Calculated properties

* Si0.5Ge0.5(100)-(2×1), with one H on each dimer atom, etch step (*Ge)2(*SiH)Ge• + ClF3(g) → (*Ge)2(*SiH)GeF + ClF2(g) (the dangling bond taking F from ClF3), 1.22 nm² cell: r2SCAN+rVV10 (remark: this method missed its lab check on barriers; a structure isn't fully relaxed; no saddle was found; one random arrangement of the alloy; other bonds change too; semilocal DFT tends to lower or remove radicals' barriers) overall Ea (max. rise from any state to a later one, incl. desorption) 2.33 eV